Simulation summary

pyrochlore bismuth stannate, +2% biaxial strain in the (110) plane; DFT-PBEsol (remark: doubtful); hole effective mass m_h* harmonically averaged over directions 3.094 m0
B2S2O9 (C2), at 3 GPa; rev-vdW-DF2; hole effective mass m_h* harmonically averaged over directions 2.429 m0
CuScSe2 (P3m1); DFT-r2SCAN; hole effective mass m_h* harmonically averaged over directions 0.398 m0; VRH shear modulus G 31.75 GPa; Hill-averaged Young's modulus 83.50 GPa; C11 127.2 GPa; C12 53.14 GPa
Bi2GaSbTe6 (Cm); DFT-HSE06; hole effective mass m_h* harmonically averaged over directions 0.204 m0
PbCoF4 (C2/m); optPBE-vdW (remark: doubtful); hole effective mass m_h* harmonically averaged over directions 6.884 m0
AsOF (Cc), +3% biaxial strain in the (100) plane; PBEsol+D3; hole effective mass m_h* harmonically averaged over directions 1.652 m0
LiSb3O4F2 (Amm2); DFT-r2SCAN (remark: doubtful: two programs disagree under PBEsol); hole effective mass m_h* harmonically averaged over directions 2.184 m0
thortveitite-type lutetium pyrosilicate, at 3 GPa; WC; hole effective mass m_h* harmonically averaged over directions 2.551 m0
ordered AlP0.5Sb0.5 (I-42d), -0.8% uniaxial strain along [100]; DFT-PBEsol; hole effective mass m_h* harmonically averaged over directions 0.313 m0; elastic strain energy 0.335 meV/atom; longitudinal stress in uniaxial tension (+) or compression (−) -0.523 GPa
SAsF3 (Pnma); vdW-DF-cx; hole effective mass m_h* harmonically averaged over directions 2.994 m0
Na2SrSe2 (P-3m1), +1% biaxial strain in the (11-20) plane; mTASK (remark: doubtful); hole effective mass m_h* harmonically averaged over directions 1.060 m0
Cs2TiClBr5 (I4mm); OFR2 (remark: doubtful); hole effective mass m_h* harmonically averaged over directions 1.220 m0
BiIn2FeO6 (R3); DFT-r2SCAN (remark: not the ground state); hole effective mass m_h* harmonically averaged over directions 2.148 m0; VRH shear modulus G 56.21 GPa; Hill-averaged Young's modulus 151.4 GPa; C11 273.9 GPa; C12 152.7 GPa; C13 119.6 GPa
CaAgTeF (P4/nmm), +1% uniaxial strain along [001]; DFT-r2SCAN (remark: doubtful); hole effective mass m_h* harmonically averaged over directions 0.495 m0
C6H14Fe2N4O4Te2 (P-1); r²SCAN+rVV10; hole effective mass m_h* harmonically averaged over directions 1.583 m0
Ca3SO6 (R-3); TASK (remark: doubtful); hole effective mass m_h* harmonically averaged over directions 2.644 m0
ordered LiIn0.5Al0.5Se0.75S1.25 (P1), +1% biaxial strain in the (100) plane, other dimensions held; DFT-PBEsol (remark: doubtful); hole effective mass m_h* harmonically averaged over directions 0.632 m0
C34H22S4 (C2/m), at 1.5 GPa; rVV10; hole effective mass m_h* harmonically averaged over directions 0.936 m0
B2CS (I-42d); DFT-PBEsol; hole effective mass m_h* harmonically averaged over directions 0.334 m0
C5H9NO3S (P1); SCAN; hole effective mass m_h* harmonically averaged over directions 3.280 m0
ordered Mg0.4Cd0.2Zn0.4Se (I-4m2), +3.6% uniaxial strain along [100], other dimensions held; DFT-r2SCAN; hole effective mass m_h* harmonically averaged over directions 0.410 m0; elastic strain energy 8.480 meV/atom; longitudinal stress in uniaxial tension (+) or compression (−) 3.027 GPa
HfMo2Se8 (P-3m1); SCAN; hole effective mass m_h* harmonically averaged over directions 0.547 m0
C13H10N4O5 (C2), at 0.5 GPa; r²SCAN+D3(BJ) (remark: doubtful); hole effective mass m_h* harmonically averaged over directions 3.254 m0
RbZnP (P-6m2); DFT-PBEsol; hole effective mass m_h* harmonically averaged over directions 0.240 m0; VRH shear modulus G 26.83 GPa; Hill-averaged Young's modulus 65.65 GPa; C11 112.0 GPa; C12 32.86 GPa